DFT results

## rocksalt ZrN (Fm3̄m, no. 225)
DFT (LDA) results
DOS near EF (about ±0.4 eV): 0.306 states/eV per atom

## monoclinic Re₂S₃Se (Pm, no. 6), Bi replacing Se, 1 in 4
DFT (LDA) results
DOS near EF (about ±0.4 eV): 0.320 states/eV per atom